DFT results

HSE06 hybrid DFT run on Ba2P2Se6 (space group P21/c) finished: smallest HSE06 direct gap between the first and second conduction bands near the band edge (up to 5 eV) = 0.02 eV, average effective mass of the heavier carrier (HSE06) = 1.87 mₑ
HSE06 hybrid DFT run on Zn5In2Te8 (space group I-4m2) finished: smallest HSE06 direct gap between the first and second conduction bands near the band edge (up to 5 eV) = 0.02 eV
HSE06 hybrid DFT run on V₃MoO₆ (space group R3) (remark: without spin-orbit coupling) finished: smallest HSE06 direct gap between the first and second conduction bands near the band edge (up to 5 eV) = 0.64 eV
HSE06 hybrid DFT run on orthorhombic zinc silicon nitride, carriers: electrons finished: smallest HSE06 direct gap between the first and second conduction bands near the band edge (up to 5 eV) = 1.92 eV
HSE06 hybrid DFT run on orthorhombic zinc germanium nitride finished: smallest HSE06 direct gap between the first and second conduction bands near the band edge (up to 5 eV) = 2.48 eV
HSE06 hybrid DFT run on chalcopyrite AgGaS2 (space group I-42d), carriers: electrons finished: smallest HSE06 direct gap between the first and second conduction bands near the band edge (up to 5 eV) = 1.38 eV
HSE06 hybrid DFT run on Tb₂SnS₅ (space group Pbam) (remark: without spin-orbit coupling) finished: smallest HSE06 direct gap between the first and second conduction bands near the band edge (up to 5 eV) = 1.13 eV
HSE06 hybrid DFT run on CaIn2P2 (space group P63/mmc) finished: smallest HSE06 direct gap between the first and second conduction bands near the band edge (up to 5 eV) = 0.12 eV
HSE06 hybrid DFT run on Ag₂MgSiS₄ (space group Pc), carriers: electrons finished: smallest HSE06 direct gap between the first and second conduction bands near the band edge (up to 5 eV) = 1.06 eV
HSE06 hybrid DFT run on HgIn4As4Se (space group R3m) finished: smallest HSE06 direct gap between the first and second conduction bands near the band edge (up to 5 eV) = 1.15 eV
HSE06 hybrid DFT run on perovskite lanthanum indate finished: smallest HSE06 direct gap between the first and second conduction bands near the band edge (up to 5 eV) = 2.13 eV
HSE06 hybrid DFT run on LuZnGaO₄ (space group R3m) finished: smallest HSE06 direct gap between the first and second conduction bands near the band edge (up to 5 eV) = 2.64 eV
HSE06 hybrid DFT run on In₃AsS₃ (space group Cm) finished: smallest HSE06 direct gap between the first and second conduction bands near the band edge (up to 5 eV) = 1.05 eV